Simulation summary

| Crystal | Space group | Functional | Remark | Energy of mixing from NiTa2O6 and NiTa2S6 in the P42/mnm structure [meV/atom] |
|---|---|---|---|---|
| NiTa$_{2}$S$_{2}$O$_{4}$ | Cm, #8 | HSE06 | doubtful: the cell and its end members may not have kept one structure | 104.9 |